Simulation summary

perovskite CaIrO₃(010) was studied in PET-MAD, on structures that it relaxed and DFT didn't (remark: on the O side of (010), O next to Ir, H to Ir and O), where its dissociation barrier of adsorbed H₂O (MLIP, on MLIP-relaxed structures) equals 0.29 eV and its ETS for H₂O dissociation (relaxed and evaluated with an ML potential) equals -1.03 eV. Within PET-MAD, on structures that it relaxed and DFT didn't, Ti₂Sn₃O₁₀(010) (space group Cmm2, no. 35) (remark: on (010), O next to Sn, H to O) is found to have a dissociation barrier of adsorbed H₂O (MLIP, on MLIP-relaxed structures) of 0.11 eV, an ETS for H₂O dissociation (relaxed and evaluated with an ML potential) of -0.95 eV and a H₂O dissociation final-state energy EFS (adjacent fragments, ML potential energies and geometries) of -1.05 eV.